We ran transition-state theory on rev-vdW-DF2//r2SCAN+rVV10 on the reaction H2(g) + Cl* → H* + HCl(g) (exchange with a surface group; the two bonds swap partners) at a surface Si atom that is rebonded to a step on chlorine-terminated Si(001)-2×1 surface with SB steps in the rebonded configuration (A = 4.73 nm² per surface cell) (remark: not checked against measurements) and found that its log10 of the rate of crossing the barrier in s⁻¹ (from the gas at 1 Torr, per free site, 400 °C) is -9.7, its log10 of the rate of crossing the barrier in s⁻¹ (from the gas at 1 Torr, per free site, 600 °C) is -6.5, its log10 of the rate of crossing the barrier in s⁻¹ (from the gas at 1 Torr, per free site, 800 °C) is -4.4 and its log10 of the rate of crossing the barrier in s⁻¹ (from the gas at 1 Torr, per free site, 1000 °C) is -3.0.